At the optB88-vdW//rev-vdW-DF2 level, SiHN(CH3)2(a) → N(CH3)2(a) + SiH(a) on the molybdenum (111) surface (remark: not checked against measurements) shows a reaction energy (each species adsorbed separately) of -0.20 eV.
According to r2SCAN+rVV10//rev-vdW-DF2, the splitting of CH3* into CH2* and H* on the (111) face of rhodium already carrying 6.0 CH3 per square nanometer (1.01 nm² surface supercell) (remark: not checked against measurements; the search may have missed a lower arrangement of the layer; the slab's lower magnetic state isn't used) has a reaction energy (each species adsorbed separately) of -0.09 eV.
According to RPBE//rev-vdW-DF2, the reaction cyclo[C(CH(CH3)2)CH2CH2CH(CH3)CHCH]* → cyclo[C(CH(CH3)2)CH2CH2C(CH3)CHCH]* + H* on Ru(10-15) (remark: not checked against measurements) has a reaction energy (each species adsorbed separately) of -0.30 eV.
According to ωB97M-V//r2SCAN+rVV10, the reaction O-H* + Ru(EtCp)(NC4H4) → O-Ru(EtCp)* + pyrrole (Ru(EtCp)(NC4H4) = (ethylcyclopentadienyl)(pyrrolyl)ruthenium) at a full inhibitor layer of bis(dimethylamino)dimethylsilane (bound by SiMe2(NMe2)2 + H* → SiC4H12N* + C2H7N; 0.7 per nm²) on methyl-terminated amorphous SiO2 with residual OH (2.8 Si-CH3 and 1.4 OH per nm²), a model of SiOCH (1.45 nm² surface unit cell) (remark: not checked against measurements; one patch of a glass that a learned potential made; the slab may have a lower form) has a reaction energy (from the separated reactants to the adsorbed products) of 0.59 eV and a reaction energy (from the separated reactants to the separated products) of 1.34 eV.